Computed values

Q: What does r2SCAN+U give for barium zinc manganese fluoride (BaZnMnF7) [#14]?
A: The nearest-neighbour Mn–F distance is 1.82 angstrom, the nearest-neighbour Zn–F distance is 1.91 angstrom and the nearest-neighbour Ba–F distance is 2.61 angstrom.

Task: estimate the DFT (r2SCAN) result for the Sr-Ca-Cu compound SrCaCu2 [#38].
Answer: NN Cu–Cu separation 2.46 angstrom, nearest-neighbour Ca–Cu distance 2.98 angstrom and nearest-neighbour Sr–Cu distance 3.14 angstrom

Q: What does DFT (r2SCAN) give for CmTeF [#129]?
A: The shortest Cm–F bond length is 2.58 angstrom and the shortest Cm–Te bond length is 3.18 angstrom.

Q: What does r2SCAN+U give for CNiO4 [#4]?
A: The NN O–O separation is 1.20 angstrom, the nearest-neighbour C–O distance is 1.25 angstrom and the nearest-neighbour Ni–O distance is 1.97 angstrom.